Simulation summary

[HSE] ZnSnB2O6 (space group R-3): calculated minimum direct band gap = 5.54 eV, calculated E_g (with SOC) = 5.14 eV
[r2SCAN+U ΔSCF, scaled to measurement] barium aluminum silicate (space group P-3): estimated lowest 4f→5d absorption energy of Ce³⁺ = 4.36 eV
[RPBE] TaPd5 (space group C2/m), slab: large (remark: +0.26 eV and +0.22 eV on other faces): E_ads(O) − E_ads(CO) (RPBE) = 1.012 eV
[HSE] copper beryllium tin telluride Cu2BeSnTe4 (space group I-42m): calculated minimum direct band gap = 0.41 eV, calculated E_g (with SOC) = 0.09 eV
[r²SCAN] intermetallic Gd2Tl3Sn3 (space group Pmmm): shear modulus of elasticity = 17 GPa, modulus of elasticity = 47 GPa
[HSE] barium niobium fluoride Ba2NbF8 (space group Cm): calculated minimum direct band gap = 2.31 eV, calculated E_g (with SOC) = 2.29 eV
[r²SCAN] AgCuGa2O4 (space group P-6m2): splitting between the lowest and next conduction bands at the conduction band minimum = 2.07 eV, minimum energy spacing between the highest and second-highest valence bands near the band edge = 0.84 eV, hole effective mass in the lightest direction = 2.18 mₑ, energy separation between the VBM and the opposite-spin valence band edge = 0.00 eV, energy separation between the highest and second-highest valence bands at the VBM k-point = 0.86 eV
[r2SCAN+rVV10] scandium germanide Sc4Ge3 (space group I-43d): ρ = 4.74 g/cc, energy above the lowest-energy combination of other phases = -2 meV per atom, cohesive energy of the solid = 5.10 eV/atom, D(E_F) = 0.11 per eV per atom
[r²SCAN] thallium bismuth selenide TlBi2Se4 (space group R-3m) (remark: on (0001)): PZC (r2SCAN) = 1.07 V, double layer capacitance per unit area, C_dl, from r²SCAN = 12.7 μF/cm²
[r2SCAN+rVV10] silver scandium selenide AgScSe2 (space group P2_12_12_1): net magnetic moment μ = 0.00 μB per atom
[HSE06+D3] manganese tungsten sulfide MnW7S16 (space group P-6m2): net magnetic moment μ = 0.05 μB per atom
[r²SCAN] intermetallic Ca4Pd3Cu (space group Pmm2), B_{i} defect: relaxation volume of one B interstitial = 17.1 Å3, change in total magnetic moment of the cell on adding one B atom = 0.00 Bohr magnetons
[r²SCAN] yttrium silver aluminum oxide Y24AgAl7O48 (space group Cm), no spin: volume = 13.1 Å3/atom
[HSE] Hg2SiS4 (space group I-4): calculated minimum direct band gap = 2.48 eV
[r²SCAN] sodium beryllium tin sulfide Na2BeSnS4 (space group I-4): E_form = -1.05 eV/atom
[r²SCAN] Nd5Ge3C(11-21) surface (space group P6_3/mcm): vacuum work function = 2.50 eV